PW91 run on Zr2SiGe (Pmmm) finished: cell volume per atom = 19.0 Å³ per atom